* HgCd2Te3 [Pmn21, no. 31]: HSE computed widest gap near the Fermi level 0.873 eV, computed gap between filled and empty levels 0.873 eV
* SrTe3 (100) surface [P-421m, no. 113], 15.5-Å-thick slab: HSE electron affinity 3.95 eV